monoclinic KPuO(AsO₄) [C2/c] / r2SCAN+U / opposite-spin valence band edge below the VBM: 1.27 eV / energy of the other spin channel's band edge above the conduction band minimum: 1.47 eV
monoclinic Ag₃(AsO₄)₂ [P2₁/c] / DFT (r2SCAN) / opposite-spin valence band edge below the VBM: 0.06 eV / energy of the other spin channel's band edge above the conduction band minimum: 0.07 eV
Cs2Y2PaSe6 [C2/m] / r2SCAN+rVV10 / opposite-spin valence band edge below the VBM: 1.74 eV / energy of the other spin channel's band edge above the conduction band minimum: 0.10 eV
CsK2VF6 [P21/c] / r2SCAN+U / opposite-spin valence band edge below the VBM: 3.46 eV / energy of the other spin channel's band edge above the conduction band minimum: 1.24 eV
monoclinic BiMnO₃ [P2₁/c] / r2SCAN+U / opposite-spin valence band edge below the VBM: 1.27 eV / energy of the other spin channel's band edge above the conduction band minimum: 1.52 eV
triclinic C₃H₇O₈Yb [P1̄] / r2SCAN+rVV10 / opposite-spin valence band edge below the VBM: 0.26 eV / energy of the other spin channel's band edge above the conduction band minimum: 4.12 eV
orthorhombic PuSI [Pmmn] / r2SCAN+rVV10 / opposite-spin valence band edge below the VBM: 1.72 eV / energy of the other spin channel's band edge above the conduction band minimum: 1.40 eV
K2MgPu2Se6 [C2/m] / r2SCAN+rVV10 / opposite-spin valence band edge below the VBM: 0.49 eV / energy of the other spin channel's band edge above the conduction band minimum: 1.39 eV
orthorhombic Na₂MnTiF₈ [Cmmm] / r2SCAN+U / opposite-spin valence band edge below the VBM: 2.90 eV / energy of the other spin channel's band edge above the conduction band minimum: 0.10 eV
monoclinic Na₄EuSi₂Se₆ [C2] / r2SCAN+rVV10 / opposite-spin valence band edge below the VBM: 2.27 eV / energy of the other spin channel's band edge above the conduction band minimum: 0.22 eV
Na2MnU2(C2O4)6·4H2O [P-1] / r2SCAN+U / opposite-spin valence band edge below the VBM: 1.35 eV / energy of the other spin channel's band edge above the conduction band minimum: 0.82 eV
trigonal NiIrF₆ [P3̄1c] / r2SCAN+U / opposite-spin valence band edge below the VBM: 0.15 eV / energy of the other spin channel's band edge above the conduction band minimum: 2.36 eV
cubic Na₃Co(CO₃)₂Cl [Fd3̄] / r2SCAN+U / opposite-spin valence band edge below the VBM: 0.18 eV / energy of the other spin channel's band edge above the conduction band minimum: 0.94 eV
rhombohedral Rb₄Ce₃ScSe₈ [R3̄m] / r2SCAN+rVV10 / opposite-spin valence band edge below the VBM: 1.50 eV / energy of the other spin channel's band edge above the conduction band minimum: 0.09 eV
C20H18F4N2NiO6 [P-1] / r2SCAN+rVV10 / opposite-spin valence band edge below the VBM: 0.25 eV / energy of the other spin channel's band edge above the conduction band minimum: 0.02 eV
CuMn2O5 [C2/c] / r2SCAN+U / opposite-spin valence band edge below the VBM: 0.19 eV / energy of the other spin channel's band edge above the conduction band minimum: 1.33 eV